DFT results

Y2Ag3Al5 in Ibam was studied in DFT-r2SCAN, where its average interband contribution to Im(ε) in the 800–2500 nm range equals 31.

Within DFT-HSE06, CsMn(CN)$_3$ in Fm$\bar{3}$m, #225 is found to have a theoretical electronic band gap of 1.53 eV.